First-principles data

[PBE0-D3(BJ)/SMD//B3LYP-D4] F⁻-induced Si–Si bond scission in the silicon model cluster SiH(SiH3)2–SiH3 in water, 3 additional explicit water molecules, 1 M etchant, associative mechanism (remark: this method missed its lab check): Gibbs energy barrier at 25 °C (largest rise from the reactants or any minimum reached first) = 120.0 kJ/mol, log10 of the Eyring rate per bond in s⁻¹ (25 °C, 1 mol/L of etchant) = -8.2
[LC-ωPBE-D3(BJ)/SMD//B3LYP-D4] the aqueous cleavage of the Si-N bond of SiF3-N(SiH3)2 (a cluster model of silicon nitride) by HF with acetic acid, 3 further explicit waters, etchant at 1 mol/L, its parts already together, an alternative to the lowest path found, associative path (remark: this method missed its lab check; ωB97M-V's Si-N barriers are far below those from measured etch rates): Gibbs energy barrier at 25 °C (largest rise from the reactants or any minimum reached first) = 30.0 kJ/mol
[LC-ωPBE-D3(BJ)/SMD//B3LYP-D4] the aqueous cleavage of the Y-O bond of YF2(H2O)-OY(OH)2(H2O) (a cluster model of Y2O3) by H3PO4, 3 further explicit waters, etchant at 1 mol/L, a path on which the metal first binds the new group (remark: this method missed its lab check; rough, as its top isn't a saddle; the metal has fewer neighbors than in many solids, so may react far more easily than its film; the metal may hold too few waters; ωB97M-V's barriers on metals are below measured ones; forms with a further bridge, which can be much lower, were left out): Gibbs energy barrier at 25 °C (largest rise from the reactants or any minimum reached first) = 36.7 kJ/mol, log10 of the Eyring rate per bond in s⁻¹ (25 °C, 1 mol/L of etchant) = 6.4
[LC-ωPBE-D3(BJ)/SMD//B3LYP-D4] attack of two HF molecules in water that cleaves the Si–N bond of Si(CH3)(OH)2-NHSiH3 (a molecular model of SiCN), 1 M pre-complexed etchant, +3 explicit H2O, associative route (remark: this method missed its lab check; ωB97M-V's Si-N barriers are far below those from measured etch rates): Gibbs energy barrier at 25 °C (largest rise from the reactants or any minimum reached first) = 40.8 kJ/mol, log10 of the Eyring rate per bond in s⁻¹ (25 °C, 1 mol/L of preassociated etchant) = 5.6
[PBE0-D3(BJ)/SMD//B3LYP-D4] Sn-O bond breaking by F⁻(aq) in SnO2 modeled as a Sn(OH)3-OSn(OH)3 cluster, with 3 extra explicit water molecules and 1 M etchant, route where the new group first attaches to the metal (remark: this method missed its lab check; the metal has fewer neighbors than in many solids, so may react far more easily than its film; the metal may hold too few waters; ωB97M-V's barriers on metals are below measured ones; forms with a further bridge, which can be much lower, were left out): Gibbs energy barrier at 25 °C (largest rise from the reactants or any minimum reached first) = 43.1 kJ/mol, log10 of the Eyring rate per bond in s⁻¹ (25 °C, 1 mol/L of etchant) = 5.2
[ωB97M-V/SMD//B3LYP-D4] the aqueous cleavage of the Si-Si bond of Si(SiH3)(OH)2-SiH3 (a cluster model of silicon) by OH⁻, 1 further explicit water, etchant at 1 mol/L, associative path (remark: this method missed its lab check; with so few waters the barrier may be far off): Gibbs energy barrier at 25 °C (largest rise from the reactants or any minimum reached first) = 42.4 kJ/mol, log10 of the Eyring rate per bond in s⁻¹ (25 °C, 1 mol/L of etchant) = 5.4
[LC-ωPBE-D3(BJ)/SMD//B3LYP-D4] H3PO4-induced splitting of Si(OSiH3)(OH)2-OSiH3 (SiO2 model cluster) at its Si–O bond with H3O⁺ as co-reactant under aqueous conditions, microsolvated by 3 additional H2O, c(preassociated etchant) = 1 mol/L, competing associative path, not the lowest path found (remark: this method missed its lab check): Gibbs energy barrier at 25 °C (largest rise from the reactants or any minimum reached first) = 75.5 kJ/mol
[PBE0-D3(BJ)/SMD//B3LYP-D4] the aqueous cleavage of the Ga-O bond of GaCl2(H2O)-OGa(OH)2(H2O) (a cluster model of Ga2O3) by acid hydrolysis with H3O⁺, 3 further explicit waters, etchant at 1 mol/L, hydrolysis (remark: this method missed its lab check; the metal has fewer neighbors than in many solids, so may react far more easily than its film; the metal may hold too few waters; ωB97M-V's barriers on metals are below measured ones; forms with a further bridge, which can be much lower, were left out): Gibbs energy barrier at 25 °C (largest rise from the reactants or any minimum reached first) = 27.3 kJ/mol, log10 of the Eyring rate per bond in s⁻¹ (25 °C, 1 mol/L of etchant) = 8.0
[ωB97M-V/SMD//B3LYP-D4] aqueous TiF3-OTi(OH)3 + HF2⁻ reaction (Ti–O cleavage, TiO2 cluster model), 3 additional explicit water molecules, 1 M etchant, alternative to the lowest pathway found, incoming group binds to the metal first (remark: this method missed its lab check; the metal has fewer neighbors than in many solids, so may react far more easily than its film; the metal may hold too few waters; ωB97M-V's barriers on metals are below measured ones; forms with a further bridge, which can be much lower, were left out): Gibbs energy barrier at 25 °C (largest rise from the reactants or any minimum reached first) = 74.8 kJ/mol
[PBE0-D3(BJ)/SMD//B3LYP-D4] hydrolysis of the Ge–Si bond in the SiGe cluster model GeH2(SiH3)-SiH3 by H2O in aqueous solution, alt. to lowest path found, direct mechanism with no adduct intermediate, pure H₂O, 6 additional explicit H₂O (remark: this method missed its lab check; rough, as a constrained structure stands in for a saddle; ωB97M-V's barriers for Ge and SiGe are far above those from measured etch rates): Gibbs energy barrier at 25 °C (largest rise from the reactants or any minimum reached first) = 189.2 kJ/mol
[ωB97M-V/C-PCM//B3LYP-D4] Si-N bond scission by aqueous NH3 in Si(NH2)3-NH2 (a model cluster for Si3N4), 3 additional explicit water molecules, 1 M etchant, associative mechanism (remark: this method missed its lab check; ωB97M-V's Si-N barriers are far below those from measured etch rates): Gibbs energy barrier at 25 °C (largest rise from the reactants or any minimum reached first) = 87.5 kJ/mol, log10 of the Eyring rate per bond in s⁻¹ (25 °C, 1 mol/L of etchant) = -2.5
[LC-ωPBE-D3(BJ)/SMD//B3LYP-D4] attack of aqueous OH⁻, accompanied by N(CH3)4⁺, that breaks the Ge–Ge bond of the Ge cluster model GeH(GeH3)2-GeH3, microsolvated by 3 additional H2O, c(preassociated etchant) = 1 mol/L, direct path without an adduct (remark: this method missed its lab check; ωB97M-V's barriers for Ge and SiGe are far above those from measured etch rates): Gibbs energy barrier at 25 °C (largest rise from the reactants or any minimum reached first) = 110.3 kJ/mol, log10 of the Eyring rate per bond in s⁻¹ (25 °C, 1 mol/L of preassociated etchant) = -6.5
[PBE0-D3(BJ)/SMD//B3LYP-D4] Si-O bond breaking by F⁻(aq) in SiO2 modeled as a SiF3-OSiH3 cluster, 4 additional explicit water molecules, 1 M etchant, associative mechanism (remark: this method missed its lab check): Gibbs energy barrier at 25 °C (largest rise from the reactants or any minimum reached first) = 34.1 kJ/mol, log10 of the Eyring rate per bond in s⁻¹ (25 °C, 1 mol/L of etchant) = 6.8
[r²SCAN-D4/SMD//B3LYP-D4] the aqueous cleavage of the Si-N bond of Si(OH)2F-NHSiH3 (a cluster model of silicon nitride) by HF with H3PO4, 3 further explicit waters, etchant at 1 mol/L, its parts already together, associative path (remark: this method missed its lab check; ωB97M-V's Si-N barriers are far below those from measured etch rates): Gibbs energy barrier at 25 °C (largest rise from the reactants or any minimum reached first) = 40.5 kJ/mol, log10 of the Eyring rate per bond in s⁻¹ (25 °C, 1 mol/L of preassociated etchant) = 5.7
[PBE0-D3(BJ)/SMD//B3LYP-D4] the aqueous cleavage of the Si-Ge bond of SiH(GeH3)2-GeH3 (a cluster model of SiGe) by F⁻ with NH4⁺, 3 further explicit waters, etchant at 1 mol/L, its parts already together, associative path (remark: this method missed its lab check; ωB97M-V's barriers for Ge and SiGe are far above those from measured etch rates): Gibbs energy barrier at 25 °C (largest rise from the reactants or any minimum reached first) = 104.0 kJ/mol, log10 of the Eyring rate per bond in s⁻¹ (25 °C, 1 mol/L of preassociated etchant) = -5.4
[LC-ωPBE-D3(BJ)/SMD//B3LYP-D4] the aqueous oxidation of the Si-P bond of SiH2(OH)-PH2 (a cluster model of phosphorus-doped silicon) by ClO⁻, 3 further explicit waters, etchant at 1 mol/L, an alternative to the lowest path found, one-step oxidation (remark: this method missed its lab check; only the oxidant's O transfer was searched, and its Cl transfer may be much faster): Gibbs energy barrier at 25 °C (largest rise from the reactants or any minimum reached first) = 69.5 kJ/mol